First-principles data

tetragonal LiMg2AlSe4 [I-4]
functional: PET-MAD-S 1.6 (machine-learned potential)
VRH shear modulus G: 19.48 GPa
Young's modulus (Voigt–Reuss–Hill average): 50.97 GPa
C11: 60.38 GPa
C12: 37.46 GPa
C13: 35.63 GPa
C33: 59.92 GPa

Nb2MoAlC2 [P63mc]
functional: HSE06 hybrid DFT
remark: doubtful: it includes the strain energy of another functional's geometry
E_form: -0.53 eV per atom

HgMg4Se2Te3 [R3m]
functional: SevenNet-0 (machine-learned potential)
lowest q = 0 optical phonon frequency ν_opt (minus sign if imaginary): 23.33 1/cm

Sn2SeS3 [R-3m]
functional: HSE06 hybrid DFT
ΔE_mix vs. Fd-3m SnS2 and Fd-3m SnSe2: 3.031 meV atom⁻¹